DFT results

Cu2ZnSnS3Se (space group P1), uniaxial [010] strain of -1% by r2SCANh => calculated smallest direct gap 1.029 eV
BaAu2SiTe3Se (space group P1), uniaxial [100] strain of +0.8% by HSE06 hybrid DFT => calculated smallest direct gap 1.431 eV, energy relative to the unstrained cell 0.133 meV/atom, uniaxial stress, positive in tension 0.170 GPa
Cd3Zn2S5 (space group R3m) by HSE12 => calculated smallest direct gap 2.628 eV
Li3Tl2Br5 (space group C2/m), +1% equibiaxial strain in (001) by DFT (PBEsol) => calculated smallest direct gap 3.201 eV
CdAl4P4Te (space group R3m), uniaxial [11-20] strain of +2% by r2SCAN meta-GGA => calculated smallest direct gap 1.212 eV
Hf2ZrS3Se3 (space group P3m1), at 0.5 GPa by r2SCAN+D3(BJ) => calculated smallest direct gap 1.216 eV
Sr2SnS3Se (space group Ama2) by evGW0@r2SCAN => calculated smallest direct gap 4.111 eV
BaYCuS3 (space group Cmcm) by HSE06 hybrid DFT => calculated smallest direct gap 2.407 eV